1. ordered In0.5Al0.5As0.5Sb0.5 (R3m, #160), (0001) in-plane biaxial strain of -2.4%: PET-OMAD-S (machine-learned potential) lowest optical phonon at the zone centre (negative if imaginary) 41.19 cm⁻¹
2. PbAlLa (I41md, #109): PET-OMat-S (machine-learned potential) lowest optical phonon at the zone centre (negative if imaginary) -68.92 cm⁻¹
3. ScAlN2 (P4/mmm), +2% uniaxial strain along [100], other dimensions held: DFT (PBEsol) (remark: doubtful) lowest optical phonon at the zone centre (negative if imaginary) 166.6 cm⁻¹
4. ordered HgS0.5Se0.5 (P3m1, #156): PET-MAD-S 1.6 (machine-learned potential) lowest optical phonon at the zone centre (negative if imaginary) 24.26 cm⁻¹
5. HfSiC2 (P3m1, #156): PET-OMat-S (machine-learned potential) lowest optical phonon at the zone centre (negative if imaginary) 25.40 cm⁻¹
6. WC-type NbN (P-6m2), +1% uniaxial strain along [1-100]: PET-MAD-S 1.6 (machine-learned potential) lowest optical phonon at the zone centre (negative if imaginary) 498.9 cm⁻¹
7. Zr10Pb7 (P-31m): PET-OMat-S (machine-learned potential) lowest optical phonon at the zone centre (negative if imaginary) 56.46 cm⁻¹
8. Zr2TiSiO8 (I-4, #82): SevenNet-0 (machine-learned potential) lowest optical phonon at the zone centre (negative if imaginary) 126.8 cm⁻¹
9. lithium niobite (NbLiO2): DFT (PBE) lowest optical phonon at the zone centre (negative if imaginary) 65.08 cm⁻¹, mean electronic relative permittivity 8.628
10. ordered Mg0.375Hg0.625S0.875Se0.125 (P3m1, #156): MACE-MPA-0 (machine-learned potential) lowest optical phonon at the zone centre (negative if imaginary) 15.05 cm⁻¹
11. PbSrCuO3 (Imm2): SevenNet-l3i5 (machine-learned potential) lowest optical phonon at the zone centre (negative if imaginary) -119.2 cm⁻¹
12. PdNi3GeSi3 (Pm, #6): PET-OMat-S (machine-learned potential) lowest optical phonon at the zone centre (negative if imaginary) 119.7 cm⁻¹
13. ordered Ga0.5Al0.5Sb (R3m, #160): vdW-DF lowest optical phonon at the zone centre (negative if imaginary) 49.13 cm⁻¹
14. Ta2WHfSi4 (Pm, #6): PET-OMat-S (machine-learned potential) lowest optical phonon at the zone centre (negative if imaginary) 102.8 cm⁻¹
15. wurtzite CdSe (P63mc, #186): DFT (PBE) lowest optical phonon at the zone centre (negative if imaginary) 35.12 cm⁻¹
16. SnMgN2 (P3m1, #156), at the lattice parameters of MgGeN2: PET-OMAD-S (machine-learned potential) lowest optical phonon at the zone centre (negative if imaginary) 94.59 cm⁻¹
17. TaSi2CGe2 (Imm2, #44): PET-OMat-S (machine-learned potential) lowest optical phonon at the zone centre (negative if imaginary) 41.91 cm⁻¹
18. SnSi11 (P-4m2, #115), (001) in-plane biaxial strain of +2%: DFT (PBEsol) lowest optical phonon at the zone centre (negative if imaginary) 65.78 cm⁻¹
19. ordered Ga0.5Al0.5N (P3m1, #156): r2SCAN+D4 lowest optical phonon at the zone centre (negative if imaginary) 191.5 cm⁻¹
20. t-ZrO2, (001) in-plane biaxial strain of +3.6%, no out-of-plane cell relaxation: DFT (PBEsol) lowest optical phonon at the zone centre (negative if imaginary) -61.95 cm⁻¹
21. Ge5Sn7 (Pmm2): GFN1-xTB (tight binding) lowest optical phonon at the zone centre (negative if imaginary) 15.92 cm⁻¹
22. Hg6S2SeTe3 (Cm, #8): SevenNet-0 (machine-learned potential) lowest optical phonon at the zone centre (negative if imaginary) 14.96 cm⁻¹
23. HfSiCSn (P3m1, #156): PET-OMat-S (machine-learned potential) lowest optical phonon at the zone centre (negative if imaginary) -47.41 cm⁻¹
24. Rb2MoCl6 (Fm-3m): DFT (PBEsol) lowest optical phonon at the zone centre (negative if imaginary) 51.43 cm⁻¹